First-principles data

According to DFT-HSE06, ScCoBC (Pmc2₁) has a density of states within about 0.4 eV of the Fermi energy of 0.349 states/eV per atom.

According to DFT-r2SCAN, BaFeMnP₂ (I-4m2) has a density of states within about 0.4 eV of the Fermi energy of 0.369 states/eV per atom, a spin polarisation in the vicinity of the Fermi level of -14.72 % and a maximum local spin moment of 3.692 μ_B.

According to rVV10, Fe₂OTeCl₂ (Pmmn) (at 1 GPa) has a density of states within about 0.4 eV of the Fermi energy of 0.755 states/eV per atom, a spin polarisation in the vicinity of the Fermi level of -42.17 % and a maximum local spin moment of 3.041 μ_B.

According to AM05, Mn₃Co₂IrSi₆ (C2/m) has a density of states within about 0.4 eV of the Fermi energy of 0.427 states/eV per atom.

According to PBEsol+SOC, Ba₃In₂Se₆ (I4/mmm) has a density of states within about 0.4 eV of the Fermi energy of 0.225 states/eV per atom.

At the HSEsol level, Fe₁₃Ge₃ (Pm-3m) (+0.75% uniaxial strain along [110]) shows a density of states within about 0.4 eV of the Fermi energy of 0.334 states/eV per atom, a spin polarisation in the vicinity of the Fermi level of -30.12 % and a maximum local spin moment of 3.066 μ_B.

At the optPBE-vdW level, In₅Zn (Pmma) shows a density of states within about 0.4 eV of the Fermi energy of 0.424 states/eV per atom.

At the DFT-r2SCAN level, Ta2Co2GeSi (Pmc21) shows a density of states within about 0.4 eV of the Fermi energy of 0.426 states/eV per atom.

At the MS-PBEl level, beta-BiFeO3 (Pnma) (at 6 GPa) (remark: not the ground state; doubtful: the run may have ended in a false, metastable or unconverged electronic or spin state) shows a density of states within about 0.4 eV of the Fermi energy of 0.319 states/eV per atom, a spin polarisation in the vicinity of the Fermi level of 1.69 % and a maximum local spin moment of 2.823 μ_B. Measurements on BiFeO3 (perovskite, R3c) at ambient pressure find an ordered moment of 3.7 μB (for Fe, neutron diffraction).

According to DFT-PBEsol, Mn₈Co₁₀NiPd (I4/mmm) (+2.4% biaxial strain in the (001) plane, other dimensions held) has a density of states within about 0.4 eV of the Fermi energy of 1.173 states/eV per atom, a spin polarisation in the vicinity of the Fermi level of 21.23 %, a maximum local spin moment of 2.787 μ_B, a strain energy per atom of 17.31 meV/atom and a ⟨σ∥⟩ (tension positive) of 9.652 GPa.

According to DFT-PBEsol, VFeCoGa (P4/nmm) has a density of states within about 0.4 eV of the Fermi energy of 0.843 states/eV per atom, a spin polarisation in the vicinity of the Fermi level of 26.48 % and a maximum local spin moment of 0.813 μ_B.

At the rev-vdW-DF2 level, geversite (PtSb₂) shows a density of states within about 0.4 eV of the Fermi energy of 0.210 states/eV per atom.

According to HSE12s, Sc₄Co₂Sn₅ (C2/m) has a density of states within about 0.4 eV of the Fermi energy of 0.401 states/eV per atom.

According to DFT-PBEsol, Ti₂WMoCo₈ (P3m1) has a density of states within about 0.4 eV of the Fermi energy of 1.428 states/eV per atom, a spin polarisation in the vicinity of the Fermi level of -12.17 % and a maximum local spin moment of 0.791 μ_B.

At the rVV10 level, HfVSn₂S₈ (P3m1) (no spin) shows a density of states within about 0.4 eV of the Fermi energy of 0.381 states/eV per atom and a total energy referenced to the ferromagnetically initialised calculation of 201.2 meV per V atom.

According to r2SCAN+rVV10, Ti6C2O (P42/mnm) has a density of states within about 0.4 eV of the Fermi energy of 0.521 states/eV per atom.

According to BEEF-vdW, Co3Ni3Cu2 (Pmn21) (+2.25% shear strain between [010] and [100]) has a density of states within about 0.4 eV of the Fermi energy of 1.109 states/eV per atom, a spin polarisation in the vicinity of the Fermi level of -68.71 % and a maximum local spin moment of 1.673 μ_B.

According to DFT-PBEsol, RbFeI₃ (P6₃/mmc) (spins up-down-up-down) has a density of states within about 0.4 eV of the Fermi energy of 0.825 states/eV per atom and a maximum local spin moment of 3.237 μ_B.

According to DFT-r2SCAN, Au7Ag2In2 (C2/m) (-0.5% uniaxial strain along [001]) has a density of states within about 0.4 eV of the Fermi energy of 0.293 states/eV per atom.

At the GFN1-xTB (tight binding) level, InB₆N₄As₃ (Imm2) (-2.4% biaxial strain in the (010) plane) shows a density of states within about 0.4 eV of the Fermi energy of 0.068 states/eV per atom.

According to DFT-PBEsol, Rh₃Ni₃Ru₂Al₈ (P4/mmm) (-0.5% biaxial strain in the (001) plane) has a density of states within about 0.4 eV of the Fermi energy of 0.348 states/eV per atom, a strain energy per atom of 0.560 meV/atom and a ⟨σ∥⟩ (tension positive) of -1.625 GPa.

According to DFT-HSE06, Fe₉Al₈In₄ (P1) (+1.5% biaxial strain in the (100) plane) has a density of states within about 0.4 eV of the Fermi energy of 0.226 states/eV per atom, a spin polarisation in the vicinity of the Fermi level of -15.51 % and a maximum local spin moment of 2.810 μ_B.

At the GFN1-xTB (tight binding) level, Nb₂Si₅C₄Ge₃ (R3m) (at 1 GPa) shows a density of states within about 0.4 eV of the Fermi energy of 0.762 states/eV per atom.

According to DFT-PBEsol, ZrW2AlC2 (P63/mmc) has a density of states within about 0.4 eV of the Fermi energy of 0.441 states/eV per atom.